Calculated properties

When triclinic C4 Fe11 Mo1 (P1) is calculated with r2SCAN meta-GGA, the ρ × λ (worst axis) is 28.7 ×10⁻¹⁶ Ω m² and the transport spin polarization is 15 %.

We ran r2SCAN meta-GGA on CuInO(PO4) (Pnma) and found that its electron band mass is 7.30 m0.

When orthorhombic Ba3 Br2 P1 (Fddd) is calculated with r2SCAN+rVV10, the mean Ba Bader volume is 30.2 Å^3, the mean P Bader volume is 42.8 Å^3 and the mean Br Bader volume is 40.6 Å^3.

We ran r2SCAN meta-GGA on orthorhombic PtSi (platinum silicide) (Cmcm) and found that its Re(ε) at 633 nm is 1.1 and its imaginary dielectric function ε<sub>2</sub>(633 nm) is 17.

We ran r2SCAN+rVV10 on SrBi (C2/m) and found that its CIELAB lightness L* is 69, its a* value is -2, its b* value is -3 and its colour coordinate C* (CIELAB) is 3.

When orthorhombic Be1 Hf1 Te1 (Cmcm) is calculated with r2SCAN+rVV10, the N(E<sub>F</sub>) with SOC is 0.20 per eV per atom.

We ran r2SCAN meta-GGA on Zr2FeCo (Fm-3m) and found that its small-sphere absorption in water over the 400–700 nm range is 11 μm²/μm³ and its small-sphere absorption in water over the 700–1350 nm range is 6.2 μm²/μm³.

We ran r2SCAN meta-GGA on PtGeSe (P21/c) and found that its absorptive part of the interband relative permittivity at 3 eV is 22 and its absorptive part of the interband relative permittivity at 5 eV is 9.3.

We ran HSE06 hybrid DFT on rhombohedral Al1 Ba1 F6 (R-3m) and found that its computed band-gap energy is 0.00 eV.

We ran r2SCAN meta-GGA on tetragonal Pd1 Sn3 Sr1 (I4mm) and found that its CIELAB lightness L* is 80, its a* value is 0.00, its b* value is -2 and its colour coordinate C* (CIELAB) is 2.

We ran r2SCAN+rVV10 on triclinic F8 In2 Ta1 (P-1) and found that its 5s-projected local density of states at the Fermi level per eV per indium atom is 0.55, its 5p-projected local density of states at the Fermi level per eV per indium atom is 0.095, its 5d-projected local density of states at the Fermi level per eV per tantalum atom is 0.062 and its 2p-projected local density of states at the Fermi level per eV per fluorine atom is 0.032.

We ran r2SCAN+U on Ti2V2O7 (P1) and found that its computed lowest direct bandgap is 1.17 eV.